First-principles data

compound	space group	system	functional	remark	result
α-cristobalite SiO2(101) with 4.9 single silanols per nm²	-	band of the torsion of OH bonded to Mo (the lower in wavenumber of 2 such; one mode per cell) at the reacting site after the step O-MoCl3(OH)* + H2O → O-MoCl2(OH)2* + HCl (earlier: MoCl5 binds at O-H and loses Cl as HCl, then H2O replaces the grafted group's Cl with OH, releasing HCl), 1.6 nm² cell	DFT (PBEsol)	not checked against measurements; the product may have lower forms	integrated IR absorption intensity per cell, polarised along the surface normal 45 km/mol
dissociation step *SiCl(CH$_{3}$)$_{3}$ → *SiCl(CH$_{3}$)$_{2}$ + *CH$_{3}$ on the (111) facet of Cu	-	-	RPBE//rev-vdW-DF2	a lower path, on which other bonds change too, may exist; only an estimate, as no saddle converged; the reactant is unbound in this method, so this means little	activation barrier relative to the adsorbed reactant 2.08 eV
the reaction Hf(N(CH3)2)3(NH2)(Cp)* + H* → Hf(N(CH3)2)2(NH2)(Cp)* + HN(CH3)2* on Hf/N-terminated HfN(100)	-	-	optB88-vdW//rev-vdW-DF2	this method puts whole depositions too far uphill	reaction energy E$_{rxn}$, non-interacting separate adsorbates 0.03 eV
tetragonal ordered Mg$_{0.5}$Zn$_{0.5}$Se	P$\bar{4}$m2, #115	B interstitial, ordered alloy, elemental reference states for all atomic chemical potentials	r2SCAN+rVV10 with HSE06 band edges	a lower state may be missing; not checked against measurements	formation energy (E$_{F}$ = E$_{g}$/2) 3.73 eV; defect charge state q (E$_{F}$ at midgap) 1 e
the reaction Ru(EtCp)(dmpd)* → Ru(EtCp)* + dmpd* on Ru(10-15) precovered with 5.9 NH per nm²	-	1.69 nm² cell, dmpd: 2,4-dimethylpentadienyl	RPBE//rev-vdW-DF2	the layer rearranges into a higher form than its reference, and a lower one may exist; the search may have missed a lower arrangement of the layer; the clean surface was searched harder than the layer	E$_{TS}$(covered) − E$_{TS}$(clean), both relative to the gas phase 2.70 eV
pristine bixbyite-type Y$_{2}$O$_{3}$(111)	-	O atom (in C5HF6O2; bonded to C, and to Y of the surface) of reacted hexafluoroacetylacetone (enol) (split into C5HF6O2 (on Y) and H (on O)), at a coverage of 0.52/nm²	HSE06 ΔSCF on r2SCAN+rVV10 geometries	its lab check passed, but had no case like this; other products may be lower; less sure, as electrons probably drifted into a level that the hole pulls down	O 1s binding energy (referenced to the vacuum level of the adsorbate-free surface, calibrated to one measured line) 537.37 eV; binding energy offset of the oxygen 1s photoemission peak from the substrate's own peak 3.62 eV
hydroxylated monoclinic HfO$_{2}$($\bar{1}$11) surface (2.3 terminal OH/nm², 2.3 bridging OH/nm²)	-	surface Hf atom (bonded to 6 O, and to O of the adsorbate; 1.8 Å below the adsorbate-free surface's top heavy atom; one of 2 alike) beside reacted 2,2,6,6-tetramethyl-3,5-heptanedione (enol) (split into C11H19O2 (on Hf) and H (on O)), at a coverage of 0.57/nm²	HSE06 ΔSCF on r2SCAN+rVV10 geometries	its lab check passed, but had no case like this; its calibration, in a metal, may not carry over; other products may be lower; less sure for a transition metal in a compound	Hf 4f7/2 binding energy (referenced to the vacuum level of the adsorbate-free surface, calibrated to one measured line) 21.44 eV
amorphous mixed oxide of indium, gallium and zinc in the atomic proportions 3:2:1	-	In atom (with a share of the trapped electrons; neighbours O at 2.08, 2.28, 2.34 and 2.40 Å; nearest metal Ga at 2.79 Å; 4.92 Å from the defect) at interstitial H (charge -1; as a hydroxyl; nearest metals Ga at 2.3 Å, Ga at 2.6 Å, Zn at 2.6 Å, Ga at 2.7 Å and In at 2.9 Å)	DFT (r2SCAN)	a learned potential made the glass; it may ionize in a larger cell; metals trap two of the electrons, and in HSE06 such forms are almost never as stable as charge +1	additional s electron count in the atom's sphere compared with its defect-free value 0.19
crystalline InAlP$_{2}$ (P-4m2) with 6.8×10²⁰ cm⁻³ of Ge impurities at 6.25% Al-site occupancy	-	ordered-alloy model without spin-orbit coupling, periodic arrangement of neutral dopant atoms, undoped bulk r2SCAN cell dimensions	DFT (r2SCAN)	not checked against measurements	Ge contribution to the conduction band minimum 2.8 %; conduction band edge spin splitting (minority minus majority) 0.015 eV
one N2 molecule on free-standing graphene with a divacancy	-	-	RPBE-D3(0) on r2SCAN+rVV10 geometries	r2SCAN+rVV10 missed its lab check on the few such cases measured; bonds of the sheet break open; one such state, which may not be the lowest	energy with respect to the free gas in the chemisorbed configuration -3.89 eV
beta-Ga2O3	C2/m	In on Ga's site next to interstitial Ga, in its lowest form at each charge	hybrid DFT (HSE06)	not checked against measurements	ΔV$_{rel}$ (q = +1, E$_{F}$ = E$_{V}$) 29.4 Å3; defect relaxation volume in charge state +1 at E$_{F}$ = E$_{CBM}$ 36.8 Å3; dΔE_f/dε for (001) in-plane biaxial strain (positive in tension), q = +1, ε$_{F}$ = 0 at the VBM -392 meV/%; dE^f/dε under [100] uniaxial tension, charge state +1, E$_{F}$ = E$_{V}$ -127 meV/%
Si(110) surface with each topmost Si atom bonded to one H atom	-	etch step (*Si)(*SiH)Si(OH)2 + H2O(g) + H2O(g) → (*Si)Si(OH)3 + *SiH2 + H2O(g) (H2O breaking the Si-Si chain bond, with a second H2O as the proton's relay; once the site has reacted with 1 H2O), A$_{cell}$ = 1.25 nm²	HSE06-D3(BJ)//r2SCAN+rVV10	its k-points omit Γ, so the gap may be too wide	calculated energy gap E$_{g}$ of the thin slab with its surface states prior to the reaction 2.48 eV; slab HOMO energy vs. vacuum before the reaction step -5.43 eV; lowest unoccupied level of the slab relative to the vacuum level before reaction -2.95 eV; calculated E$_{g}$ of the thin slab at the TS, surface states included 2.33 eV; calculated thin-slab E$_{gap}$ incl. surface states after reaction and desorption of any volatile product 2.48 eV; position of the slab's highest occupied electronic level after the step and loss of any gaseous product (vacuum level set to zero) -5.25 eV
Sn–O bond-breaking reaction of NH$_{3}$ with the Sn(CH$_{3}$)(OH)$_{2}$-OSn(OH)$_{2}$CH$_{3}$ cluster (Sn-oxo photoresist model) in water	-	3 extra explicit H2O, [etchant] = 1 M, incoming ligand coordinates to the metal first	r2SCAN-D4/SMD//B3LYP-D4	this method missed its lab check; the metal has fewer neighbors than in many solids, so may react far more easily than its film; the metal may hold too few waters; ωB97M-V's barriers on metals are below measured ones; forms with a further bridge, which can be much lower, were left out	activation free energy at 25 °C (largest rise from the reactants or any earlier minimum) 28.1 kJ/mol; log10 k (Eyring, per bond, k in s⁻¹, 25 °C, 1 M etchant) 7.9
an O vacancy near the interface of SiO2 on Si0.5Ge0.5(001) strained to Si	-	5.7 Å into the amorphous SiO2 from interface 1, total charge 0, reaction: Si-Si + a free H atom → Si• + H-Si, or a bridge of H	LC-ωPBE	one path at one site in one model; not checked against measurements	initial-state energy vs. neutral site plus a gas-phase H atom 0.02 eV; saddle-point energy relative to the neutral site and a free H atom 0.07 eV; final-state energy vs. neutral site plus a gas-phase H atom -2.26 eV
aqueous cleavage of the Si-Sb bond of SiH2(OH)-SbH2 (a cluster model of antimony-doped silicon) by OH⁻ with N(CH3)4⁺	-	3 additional explicit water molecules, 1 M preassociated etchant, direct pathway without adduct formation	r2SCAN-D4/SMD//B3LYP-D4	this method missed its lab check; the change with temperature is unreliable	per-bond log10 TST rate (rate in s⁻¹) for 1 M preassociated etchant at T = 80 °C 4.8
amorphous mixed oxide of indium, gallium and zinc in the atomic proportions 1:4:1	-	O atom (bonded to 2 Ga and 2 Zn; 2.64 Å from the defect) at an O vacancy holding one H (charge +1; as H on metal; the missing O was bonded to 1 In, 1 Ga and 2 Zn; nearest metals Zn at 1.9 Å, Zn at 1.9 Å, In at 2.2 Å, Ga at 2.5 Å and Ga at 3.6 Å)	LAK on r2SCAN geometries	such values missed their lab check; a learned potential made the glass	¹⁷O quadrupolar coupling constant C_Q 4.16 MHz